AuAsSe (space group Cm); TM (remark: doubtful: it includes the strain energy of another functional's geometry); enthalpy of formation 0.1 eV atom⁻¹
L12 PtPd₃ (space group Pm3̄m, no. 221); GGA-PBEsol; enthalpy of formation 0.0 eV atom⁻¹
CsKH2 (space group R3m); GGA-PBEsol; enthalpy of formation -0.2 eV atom⁻¹
Zr₃SSe₃Te₂ (space group P3m1, no. 156); r²SCAN (remark: doubtful: it includes the strain energy of another functional's geometry); enthalpy of formation -1.4 eV atom⁻¹
LaSi₂ (space group P6₃mc, no. 186); PET-MAD-S 1.6 (machine-learned potential); enthalpy of formation -0.5 eV atom⁻¹; vs lab value: LaSi2 (I41/amd): formation enthalpy -44.4 kcal/mol (298 K)
CsRbBr2F2 (space group I4mm); LDA (remark: doubtful: it includes the strain energy of another functional's geometry); enthalpy of formation -2.1 eV atom⁻¹
Ru₂IrNi (space group Pmm2, no. 25); r²SCAN; enthalpy of formation 0.1 eV atom⁻¹
half-Heusler HfRhAs (space group F4̄3m, no. 216); SCAN; enthalpy of formation -1.1 eV atom⁻¹
InSb₃STe₅ (space group Pm, no. 6); rVV10; enthalpy of formation -0.2 eV atom⁻¹
Ba₅Bi₂OTe (space group P4/mmm, no. 123); HSE; enthalpy of formation -1.7 eV atom⁻¹
In₂B₆N₅P₃ (space group P3m1, no. 156); HSE; enthalpy of formation 0.0 eV atom⁻¹
LuSbCl₆ (space group C2, no. 5); MACE-MPA-0+D3(BJ) (machine-learned potential); enthalpy of formation -1.8 eV atom⁻¹